Calculated properties

| formula | space group | system | theory | remark | result |
|---|---|---|---|---|---|
| Ti₂CGe | R3m, No. 160 | - | LDA | - | density of electronic states g(E) within roughly 0.2 eV on either side of the Fermi level 0.468 states/eV per atom; Fermi-surface average of v_F 4.273 10⁵ m/s |
| LaAuZn₂Ge | I4mm, No. 107 | - | MS2 | - | density of electronic states g(E) within roughly 0.2 eV on either side of the Fermi level 0.404 states/eV per atom |
| ScRhAu₂ | I4/mmm, No. 139 | - | PBEsol | - | density of electronic states g(E) within roughly 0.2 eV on either side of the Fermi level 0.373 states/eV per atom; Fermi-surface average of v_F 3.639 10⁵ m/s; Hill-averaged shear modulus G_H 71.47 GPa; Hill-averaged Young's modulus 188.5 GPa; c11 240.6 GPa; c12 156.9 GPa |
| MoVB₄ | Immm, No. 71 | - | r2SCAN+SOC | - | density of electronic states g(E) within roughly 0.2 eV on either side of the Fermi level 0.416 states/eV per atom |
| SrAlSi | Cmcm, No. 63 | - | revTPSS | - | density of electronic states g(E) within roughly 0.2 eV on either side of the Fermi level 0.500 states/eV per atom |
| WZrS₂Se₂ | P3m1, No. 156 | +1.6% isotropic strain within the (0001) plane | GFN1-xTB (tight binding) | doubtful: it relaxed to a cell whose proportions differ from the given one's by over 8% | density of electronic states g(E) within roughly 0.2 eV on either side of the Fermi level 0.645 states/eV per atom; elastic strain energy 5.647 meV/atom; mean in-plane stress (negative in compression) 2.704 GPa |
| Ta2CoRu5 | I4/mmm | at 6 GPa | r2SCAN | - | density of electronic states g(E) within roughly 0.2 eV on either side of the Fermi level 1.016 states/eV per atom |
| Mg2ScZn | P4mm | - | HSE06 | - | density of electronic states g(E) within roughly 0.2 eV on either side of the Fermi level 0.456 states/eV per atom |